CsLa2CuSe6 (C2/m) by r2SCAN+rVV10 => average volume per atom 29.6 Å3/atom
Tl2SrMoO5 (thallium strontium molybdenum oxide) (I4mm) by r2SCAN => average volume per atom 17.9 Å3/atom
NaMg2PBr2 (P-3m1) by r2SCAN+rVV10 => average volume per atom 22.4 Å3/atom
alpha-trimagnesium dibismuthide (P-3m1) by PBE => average volume per atom 28.6 Å3/atom
Lu4TaNb3O16 (lutetium tantalum niobium oxide) (P2) by r2SCAN+rVV10 => average volume per atom 11.7 Å3/atom
Li6Zn5O8 (lithium zinc oxide) (F222) by r2SCAN => average volume per atom 10.2 Å3/atom
FeCrI2F2 (Pmna) by r2SCAN+U => average volume per atom 22.3 Å3/atom
Sc2Ni6Be11 (R-3m) by r2SCAN => average volume per atom 10.1 Å3/atom